First-principles data

Formula & Symmetry & System & Method & Result \\
\hline
Pt4GeS5 & R-3m, No. 166 & - & PET-OMat-S (machine-learned potential) & C44 52.09 GPa; Hill-averaged Poisson ratio 0.377; longitudinal sound speed in the polycrystalline material 3.897 km/s; transverse acoustic velocity v_T in polycrystalline form 1.732 km/s; Debye temperature from elastic wave velocities 228.4 K \\
titanium monocarbide & P-6m2, No. 187 & on the lattice of MoC & HLE17 & electronic density of states near the Fermi level (within about 0.2 eV) 0.220 states/eV per atom \\